{"formula": "interstitial hydrogen close to the interface between HfO2 and GaN(0001)", "case": "0.1 Å into the GaN from interface 2, the N face, (000-1), of GaN against HfO2, bonded to 1 N at charge +1, bonded to 3 Hf at charge -1", "xc": "hybrid DFT (HSE06)", "remark": "one site in one model; a metastable level; includes a wider rearrangement of the stack; the H stays a proton, with its electrons on the stack's own atoms; not converged with the cell's size; this method missed its lab check", "(0/-1) charge transition level above the VBM of GaN [eV]": 1.03, "(0/-1) charge transition level below the CBM of GaN [eV]": 2.18, "0/-1 CTL referenced to the VBM of amorphous HfO2 [eV]": 1.72, "conduction band minimum of amorphous HfO2 minus the (0/-1) charge transition level [eV]": 3.84}
{"formula": "Si dangling bond (backed by three N) with the Si replaced by P, near the interface of Si3N4 on the polar faces of GaN", "case": "5.1 Å into the amorphous Si3N4 from interface 2, the N face, (000-1), of GaN against Si3N4", "xc": "TASK", "remark": "one site in one model; a metastable level in HSE06; the glass itself may hold the carrier; the same calculation in HSE06 missed its lab check", "(+1/0) charge transition level above the VBM of GaN [eV]": 0.61}
{"formula": "near-interface V_Al in a pseudomorphic Al0.25Ga0.75N/GaN(0001) heterostructure", "case": "4.2 Å into the Al0.25Ga0.75N from interface 1, the Ga face, (0001), of GaN against Al0.25Ga0.75N, at a site bonded to 4 N", "xc": "hybrid DFT (HSE06)", "remark": "one site in one model; a metastable level; the defect moves or rebonds away from this site; this method missed its lab check", "(+3/0) charge transition level above the VBM of GaN [eV]": 0.90}
{"formula": "interstitial hydrogen close to the interface between SiO2 and GaN(1-100)", "case": "0.1 Å into the amorphous SiO2 from interface 1, bonded to 1 O at charge +1, bonded to 1 Si at charge -1", "xc": "DFT (r2SCAN)", "remark": "one site in one model; one charge is only metastable; the H stays a proton, with its electrons on the stack's own atoms; its depth differs with its charge; the same calculation in HSE06 missed its lab check", "(+1/0) charge transition level above the VBM of GaN [eV]": 2.82}
{"formula": "near-interface V_Al in a pseudomorphic Al0.5Ga0.5N/GaN(0001) heterostructure", "case": "1.0 Å into the Al0.5Ga0.5N from interface 2, the N face, (000-1), of GaN against Al0.5Ga0.5N, at a site bonded to 4 N", "xc": "TASK", "remark": "one site in one model; one charge is only metastable; a broken-symmetry spin state; the same calculation in HSE06 missed its lab check", "(+1/0) charge transition level above the VBM of GaN [eV]": -0.05}
{"formula": "missing O atom near the interface of an Al2SiO5 film on GaN(0001)", "case": "0.8 Å into the amorphous Al2SiO5 from interface 1, the Ga face, (0001), of GaN against Al2SiO5", "xc": "DFT (r2SCAN)", "remark": "one site in one model; a lower structure may be missing; the same calculation in HSE06 missed its lab check", "(+2/+1) charge transition level above the VBM of GaN [eV]": 1.81}
{"formula": "an O vacancy with added 2 H near the interface of Al2O3 on GaN(0001)", "case": "0.8 Å into the amorphous Al2O3 from interface 1, the Ga face, (0001), of GaN against Al2O3", "xc": "TASK", "remark": "one site in one model; a metastable level in HSE06; the passivant doesn't stay bonded at the defect; a nearby site is lower; a lower state of another sort isn't counted; the same calculation in HSE06 missed its lab check", "(+4/+3) charge transition level above the VBM of GaN [eV]": 0.83}